First-principles data

Calculations on a Se-for-Cl substitution in francium platinum chloride (Fr2PtCl6) [Fm-3m, cubic] (1/24 substitution) with r²SCAN yield a lattice constant a of 10.50 Å, a ⟨dNN⟩ at the dopant site of 2.414 Å and a lattice volume change on a per-atom basis of 0.402 %.
Calculations on a Sb-for-Sn substitution in zinc aluminum tin oxide (ZnAl2SnO6) [R3, rhombohedral] (1/4 substitution) with HSE06 yield a lattice constant a of 5.035 Å, a c-axis length of 13.32 Å, a doped-site bond distance d_avg, averaged over the 6 nearest neighbours of 2.108 Å and a lattice volume change on a per-atom basis of 0.396 %.
Calculations on Ga2AlSb3 [Cm] with r²SCAN yield a lattice constant a of 18.92 Å, a length of lattice vector b of 4.355 Å, a c-axis length of 8.709 Å and an angle β between the conventional lattice vectors a and c of 103.3 deg.
Calculations on barium tin germanide (Ba5SnGe2) [Fmmm, orthorhombic] with r²SCAN yield a lattice constant a of 12.35 Å, a length of lattice vector b of 12.35 Å and a c-axis length of 16.86 Å.
Calculations on LaIrSn [P-62m] with r²SCAN yield a lattice constant a of 7.514 Å, a c-axis length of 4.243 Å, a crystal density of 10.80 g/cm³, an average nearest-neighbour interatomic distance of 2.925 Å and a separation of the closest pair of atoms of 2.812 Å.
Calculations on a Nb-for-Ta substitution in intermetallic Ta3Al [Pm-3n, cubic] (1/24 substitution) with r²SCAN yield a lattice constant a of 5.179 Å, a doped-site bond distance d_avg, averaged over the 14 nearest neighbours of 3.017 Å and a lattice volume change on a per-atom basis of 0.025 %.
Calculations on a P-for-Sb substitution in nickel zinc antimonide (Ni9Zn2Sb) [P4/mmm, tetragonal] (1/4 substitution) with r²SCAN yield a lattice constant a of 3.577 Å, a c-axis length of 10.65 Å, a doped-site bond distance d_avg, averaged over the 12 nearest neighbours of 2.482 Å and a lattice volume change on a per-atom basis of -1.553 %.
Calculations on Ta3AsP2 [P-6m2, hexagonal] with r²SCAN yield a lattice constant a of 3.347 Å and a c-axis length of 10.08 Å.